Simulation summary

the study of doping limits (r²SCAN, against HSE06's band edges) run on monoclinic AuSr2O3 in C2/m finished: p-type doping limit above the VBM = -0.38 eV, n-type Fermi-level limit below E_C = 1.81 eV
the study of doping limits (r²SCAN+rVV10, against HSE06's band edges) run on orthorhombic AlGaSbAs in I212121 finished: p-type doping limit above the VBM = -0.55 eV, n-type Fermi-level limit below E_C = -0.25 eV
the study of doping limits (r²SCAN, against HSE06's band edges) run on Ho3CuGeS7 in P63 finished: p-type doping limit above the VBM = 0.22 eV, n-type Fermi-level limit below E_C = 0.97 eV, doping limit (lesser of n-type and p-type) = 0.22 eV
the study of doping limits (r²SCAN, against HSE06's band edges) run on orthorhombic HfCuCsSe3 in Cmcm finished: p-type doping limit above the VBM = -0.54 eV, n-type Fermi-level limit below E_C = 0.32 eV
the study of doping limits (r²SCAN, against HSE06's band edges) run on rhombohedral La4KP3Te2 in R-3m finished: p-type doping limit above the VBM = 0.47 eV, n-type Fermi-level limit below E_C = -1.31 eV
the study of doping limits (r²SCAN+rVV10, against HSE06's band edges) run on SrBe2P2 in P-3m1 finished: p-type doping limit above the VBM = -0.66 eV, n-type Fermi-level limit below E_C = -0.22 eV
the study of doping limits (r²SCAN+rVV10, against HSE06's band edges) run on orthorhombic MgLi2GeSe4 in Pmn21 finished: p-type doping limit above the VBM = 0.79 eV, n-type Fermi-level limit below E_C = 1.21 eV, doping limit (lesser of n-type and p-type) = 0.79 eV
the study of doping limits (r²SCAN, against HSE06's band edges) run on orthorhombic ordered Mg0.5Zn0.5O in Pna21 finished: p-type doping limit above the VBM = 0.19 eV, n-type Fermi-level limit below E_C = -1.11 eV
the study of doping limits (r²SCAN, against HSE06's band edges) run on Tm3CuGeS7 in P63 finished: p-type doping limit above the VBM = 0.53 eV, n-type Fermi-level limit below E_C = 1.09 eV, doping limit (lesser of n-type and p-type) = 0.53 eV
the study of doping limits (r²SCAN+rVV10, against HSE06's band edges) run on rock salt CaS finished: p-type doping limit above the VBM = -0.57 eV, n-type Fermi-level limit below E_C = -1.43 eV
the study of doping limits (r²SCAN+rVV10, against HSE06's band edges) run on orthorhombic Li2GeSe3 in Cmc21 finished: p-type doping limit above the VBM = 0.70 eV, n-type Fermi-level limit below E_C = 0.67 eV, doping limit (lesser of n-type and p-type) = 0.67 eV
the study of doping limits (r²SCAN, against HSE06's band edges) run on wurtzite AlP in P63mc finished: p-type doping limit above the VBM = -0.32 eV, n-type Fermi-level limit below E_C = -0.51 eV
the study of doping limits (r²SCAN, against HSE06's band edges) run on orthorhombic K2SiP2 in Ibam finished: p-type doping limit above the VBM = -0.70 eV, n-type Fermi-level limit below E_C = -0.18 eV, max(n-type doping limit below CBM, p-type doping limit above VBM) = -0.18 eV
the study of doping limits (r²SCAN, against HSE06's band edges) run on orthorhombic Ga2Ge2S5 in Pna21 finished: p-type doping limit above the VBM = 0.76 eV, n-type Fermi-level limit below E_C = 1.16 eV, doping limit (lesser of n-type and p-type) = 0.76 eV
the study of doping limits (r²SCAN+rVV10, against HSE06's band edges) run on orthorhombic CdHgTeSe in I212121 finished: p-type doping limit above the VBM = -0.19 eV, n-type Fermi-level limit below E_C = -0.57 eV
the study of doping limits (r²SCAN+rVV10, against HSE06's band edges) run on monoclinic HgLi2S2 in C2/m finished: p-type doping limit above the VBM = 0.74 eV, n-type Fermi-level limit below E_C = 0.91 eV, doping limit (lesser of n-type and p-type) = 0.74 eV
the study of doping limits (r²SCAN, against HSE06's band edges) run on OsAsP in Pmn21 finished: p-type doping limit above the VBM = -0.34 eV, n-type Fermi-level limit below E_C = -0.27 eV
the study of doping limits (r²SCAN+rVV10, against HSE06's band edges) run on chalcopyrite SnBeP2 finished: p-type doping limit above the VBM = -0.09 eV, n-type Fermi-level limit below E_C = -0.01 eV
the study of doping limits (r²SCAN, against HSE06's band edges) run on CaMgSe2 in R-3m finished: p-type doping limit above the VBM = -0.26 eV, n-type Fermi-level limit below E_C = 0.43 eV
the study of doping limits (r²SCAN+rVV10, against HSE06's band edges) run on hexagonal SnKP in P63mc finished: p-type doping limit above the VBM = -0.78 eV, n-type Fermi-level limit below E_C = 0.08 eV
the study of doping limits (r²SCAN+rVV10, against HSE06's band edges) run on ScSiTe3 in P-1 finished: p-type doping limit above the VBM = -0.21 eV, n-type Fermi-level limit below E_C = -0.03 eV
the study of doping limits (r²SCAN+rVV10, against HSE06's band edges) run on orthorhombic ordered SnTe0.5Se0.5 in Pmc21 finished: p-type doping limit above the VBM = -0.55 eV, n-type Fermi-level limit below E_C = 0.07 eV
the study of doping limits (r²SCAN, against HSE06's band edges) run on monoclinic Hf2Au3NaO6 in C2/m finished: p-type doping limit above the VBM = -0.52 eV, n-type Fermi-level limit below E_C = 1.94 eV
the study of doping limits (r²SCAN+rVV10, against HSE06's band edges) run on tetragonal Zn2GeSiAs4 in I-42m finished: p-type doping limit above the VBM = -0.41 eV, n-type Fermi-level limit below E_C = -0.30 eV